Compound & Symmetry & Case & Theory & Remark & Result \\
\hline
reaction Cu(dmap)2* → Cu(CH3N(CH3)CH2C(CH3)O)(dmap)* + H* on Al/Cu-terminated η2-CuAl(001) (axes b < c < a) & - & dmap: 1-dimethylamino-2-propoxide & optB88-vdW//rev-vdW-DF2 & the same calculation in rev-vdW-DF2 missed its lab check; it probably has a faster way to split & E$_{a}$ from the adsorbed reactant 1.87 eV; apparent activation energy relative to the gas-phase reactant -3.43 eV \\
wurtzite BeO & - & Au$_{Be}$ center & G₀W₀@r2SCAN + r2SCAN relaxation energies & spin-orbit coupling matters here, and is left out; less sure for a partly filled d or f shell; an unsure finite-size correction; the host's gap may be too narrow; not converged with the cell's size; not checked against measurements & double donor level (2+/+) above E$_{v}$ 1.79 eV; transition level (-/3-) above E$_{v}$ 8.82 eV \\
hydroxylated α-Al2O3(0001), with 15.3 bridging OH per nm² & - & band of the O-H stretch of weakly hydrogen-bonded OH bonded to two Al (one mode per cell) at the reacting site after the step O-H* + SiPh(OMe)3 → O-SiPh(OMe)2* + MeOH, 1.4 nm² cell & DFT (PBEsol) & such values missed their lab check in r2SCAN+rVV10; the product may have lower forms & vibrational frequency in the harmonic approximation 3651 cm-1 \\
non-crystalline In–Ga–Zn oxide with [In]:[Ga]:[Zn] = 1:3:6 & - & Zn atom (with a share of the trapped electrons; neighbours O at 1.91, 2.00 and 2.12 Å; nearest metal Zn at 2.48 Å; 3.45 Å from the defect) at interstitial H (charge -1; as a hydroxyl; nearest metals Zn at 2.4 Å, Ga at 2.4 Å, Zn at 2.5 Å, Zn at 2.6 Å and Ga at 2.6 Å) & HSE06 on r2SCAN geometries & such values missed their lab check; a learned potential made the glass; metals trap two of the electrons, and in HSE06 such forms are almost never as stable as charge +1; includes a lasting rearrangement of the glass; the sign means little, as η is near 1 & QCC C_Q for Zn-67 19.2 MHz; η (EFG) 0.97 \\
non-crystalline In–Ga–Zn oxide with [In]:[Ga]:[Zn] = 1:1:4 & - & O atom (bonded to 1 In and 3 Zn; to 2 In and 2 Zn without the defect; 2.72 Å from the defect) at an O vacancy (charge +2; the missing O was bonded to 4 Zn; nearest metals Zn at 1.9 Å, Zn at 2.0 Å, Zn at 2.2 Å, Zn at 2.5 Å and Zn at 3.4 Å) & LAK on r2SCAN geometries & such values missed their lab check; a learned potential made the glass; includes a lasting rearrangement of the glass & C_Q(¹⁷O) 2.84 MHz \\
a 3-atom W cluster on Si(100)-(2×1), with one H on each dimer atom & - & lowest form found, including any reaction with the surface & r2SCAN+rVV10 & this method missed its lab check; an atom lies within the surface; includes the cost of raising sunken adatoms to the surface; it reacts with the surface, and a lower structure may well be missing & cluster binding energy per atom vs. separated adatoms on the surface (positive = bound) 0.84 eV \\
Mo((CH$_{3}$)$_{3}$CN)2Cl$_{2}$(ads) → Mo((CH$_{3}$)$_{3}$CN)2Cl(ads) + Cl(ads) on the Mo(110) surface precovered with 11.4 Si atoms per nm² & - & 1.75 nm² cell & harmonic transition-state theory on r2SCAN+rVV10//rev-vdW-DF2 & the same calculation in rev-vdW-DF2 missed its lab check on clean surfaces' barriers; the surface itself rearranges; may be too fast, as any rise to the separated fragments isn't counted & log10 of the probability of reaction per surface impingement from the gas at 300 °C 0.0 \\
O at a subsurface interstitial site of the Si/Ti-terminated Ti$_{5}$Si$_{3}$(0001) surface & - & the most weakly bound atom of an adsorbed layer of 4.2 O atoms/nm² (2 per cell), with the others left on the surface, most stable site up to 2.15 Å deep & rev-vdW-DF2 & - & lowest of three vibrational eigenfrequencies with only the O atom free to move 395 cm-1; ν$_{mid}$(O) (middle of 3 modes, fixed host) 397 cm-1; largest of the three oxygen vibration frequencies in the rigid-lattice approximation 475 cm-1 \\
clean m-HfO$_{2}$(001) & - & surface Hf atom (bonded to 6 O, and to Cl of the adsorbate; 1.2 Å below the adsorbate-free surface's top heavy atom) beside intact adsorbed TaCl5, coverage 0.95 per nm² & PBEsol ΔSCF on r2SCAN+rVV10 geometries & its lab check passed, but had no case like this; the surface is metastable, as it has a lower form; at best metastable, as a reacted form is lower; less sure for a transition metal in a compound & Hf 4f7/2 CLS relative to the substrate component 0.28 eV \\
Ti$_{3}$SiC$_{2}$ & P6$_{3}$/mmc & Y diffusing by the vacancy mechanism, on Si's site, paired with a vacancy of Si & PBEsol on r2SCAN geometries & the same calculation in r2SCAN missed its lab check & Q at fixed vacancy concentration 1.01 eV \\
gaseous ScBr3 & - & name: scandium tribromide & binary-encounter-Bethe (BEB) theory on G0W0 levels//ωB97X-D3(BJ) & not checked against measurements & total cross section for ionization by electron impact at 12 eV 0.590 Å²; total cross section for ionization by electron impact at 15 eV 3.76 Å²; total cross section for ionization by electron impact at 20 eV 8.03 Å²; total cross section for ionization by electron impact at 30 eV 12.9 Å²; total cross section for ionization by electron impact at 50 eV 16.0 Å²; total cross section for ionization by electron impact at 70 eV 16.1 Å² \\
a single Nb adatom at an A step (with a square microfacet) of Os(0001) & - & - & transition-state theory on RPBE with r2SCAN+rVV10's prefactor & the same calculation in r2SCAN+rVV10 missed its lab check on barriers & edge-diffusion jump rate per path along the base of the step at 25 °C 4.1e-06 s⁻¹; edge-diffusion jump rate per path along the base of the step at 100 °C 0.017 s⁻¹; edge-diffusion jump rate per path along the base of the step at 250 °C 240 s⁻¹; edge-diffusion jump rate per path along the base of the step at 400 °C 46000 s⁻¹ \\
clean Ge$_{0.875}$Sn$_{0.125}$(001)-(2×1) strained to Ge (−1.9%) & - & reaction SiH3CH3(g) → SiH2CH3* + H* (dissociative adsorption) at the two atoms of one dimer (bare Ge and bare Ge), 2.56 nm² cell & transition-state theory on r2SCAN+rVV10 & this method missed its lab check on barriers; a lower path may exist; one random arrangement of the alloy & log10 of the gas-surface reaction rate in s⁻¹ per free site at a reactant gas pressure of 1 Torr and 300 °C -0.1; log10 of the gas-surface reaction rate in s⁻¹ per free site at a reactant gas pressure of 1 Torr and 400 °C 0.2; log10 of the gas-surface reaction rate in s⁻¹ per free site at a reactant gas pressure of 1 Torr and 500 °C 0.5; log10 k$_{ads}$→TS (k in s⁻¹) at 300 °C 6.2; log10 k$_{ads}$→TS (k in s⁻¹) at 400 °C 7.1; log10 k$_{ads}$→TS (k in s⁻¹) at 500 °C 7.8 \\
migration of Si atoms along the symmetric Σ7 [$\bar{1}$11] tilt grain boundary on the (321) plane in fcc Rh & - & - & r2SCAN meta-GGA & this method missed its lab check & [$\bar{1}$11] diffusion activation energy, migration plus any defect formation 2.13 eV; [1$\bar{4}$5] diffusion activation energy, migration plus any defect formation 2.27 eV \\
Ni & Fm$\bar{3}$m & surface step with line direction [011] on the (100) plane, unreconstructed, one layer high, from the vicinal (11 -1 1) surface with terraces 13.5 Å wide & DFT (PBEsol) & - & decrease in step formation energy per step period upon structural relaxation 37 meV; number of extra broken bonds per step period relative to the terraces (2.94 Å cutoff) 1; step-edge repeat length 2.45 Å; step height 1.73 Å \\
Ce-doped cubic SrTiO$_{3}$ (Pm-3m) with 6.25% of the Sr sites substituted (1.0×10²¹ cm⁻³) & - & periodic array of neutral dopants, at the undoped r2SCAN lattice, no spin-orbit coupling & r2SCAN meta-GGA & not checked against measurements; forms that distort the whole host were lower & electron Fermi energy (E$_{F}$ − E$_{c}$) with the donors replaced by host atoms and their electrons compensated by jellium 0.153 eV \\